DFT results

## BaSbAsO6 [P312]
r2SCAN results
remark: signs depend on the cell's orientation
electronic contribution to the Pockels coefficient r$_{22}$: -0.40 pm/V
electronic contribution to the Pockels coefficient r$_{41}$: 0.00 pm/V

## Zn$_3$Al$_2$Te$_6$ [R3, #146]
r2SCAN and r2SCAN+rVV10 results
remark: signs depend on the cell's orientation
electronic contribution to the Pockels coefficient r$_{33}$: -3.49 pm/V
electronic contribution to the Pockels coefficient r$_{51}$: 1.22 pm/V
electronic contribution to the Pockels coefficient r$_{13}$: 1.26 pm/V
electronic contribution to the Pockels coefficient r$_{11}$: 0.30 pm/V
electronic contribution to the Pockels coefficient r$_{41}$: 0.00 pm/V
electronic contribution to the Pockels coefficient r$_{22}$: 0.01 pm/V

## CdBeSe$_2$ [Pmn2$_1$, #31]
r2SCAN results
remark: signs depend on the cell's orientation
electronic contribution to the Pockels coefficient r$_{23}$: -1.67 pm/V
electronic contribution to the Pockels coefficient r$_{42}$: -1.78 pm/V
electronic contribution to the Pockels coefficient r$_{51}$: 1.20 pm/V
electronic contribution to the Pockels coefficient r$_{13}$: 1.23 pm/V
electronic contribution to the Pockels coefficient r$_{33}$: -0.28 pm/V

## Ba$_4$Nb$_2$WO$_{12}$ [R3m, #160]
r2SCAN results
remark: signs depend on the cell's orientation
electronic contribution to the Pockels coefficient r$_{22}$: -0.13 pm/V
electronic contribution to the Pockels coefficient r$_{33}$: 0.71 pm/V
electronic contribution to the Pockels coefficient r$_{51}$: -0.05 pm/V
electronic contribution to the Pockels coefficient r$_{13}$: -0.05 pm/V

## Ca$_4$Hf$_4$O$_{11}$ [Pm, #6]
r2SCAN results
remark: signs depend on the cell's orientation
electronic contribution to the Pockels coefficient r$_{31}$: 1.22 pm/V
electronic contribution to the Pockels coefficient r$_{53}$: 1.24 pm/V
electronic contribution to the Pockels coefficient r$_{11}$: -1.58 pm/V
electronic contribution to the Pockels coefficient r$_{51}$: 1.21 pm/V
electronic contribution to the Pockels coefficient r$_{13}$: 1.31 pm/V
electronic contribution to the Pockels coefficient r$_{42}$: 0.63 pm/V

## half-Heusler TaPtGa
r2SCAN results
remark: signs depend on the cell's orientation
electronic contribution to the Pockels coefficient r$_{41}$: -1.20 pm/V

## InAlS$_3$ [Cmc2$_1$, #36]
r2SCAN and r2SCAN+rVV10 results
remark: signs depend on the cell's orientation
electronic contribution to the Pockels coefficient r$_{33}$: -0.80 pm/V
electronic contribution to the Pockels coefficient r$_{23}$: 0.08 pm/V
electronic contribution to the Pockels coefficient r$_{51}$: 0.21 pm/V
electronic contribution to the Pockels coefficient r$_{13}$: 0.24 pm/V
electronic contribution to the Pockels coefficient r$_{42}$: 0.06 pm/V

## chalcopyrite AgAlS$_2$
r2SCAN results
remark: signs depend on the cell's orientation
electronic contribution to the Pockels coefficient r$_{41}$: -0.52 pm/V
electronic contribution to the Pockels coefficient r$_{63}$: -0.49 pm/V